Computed values

LaRu$_2$As$_2$ (#139) was studied in HSE06 hybrid DFT, where its volume equals 18 Å³ per atom.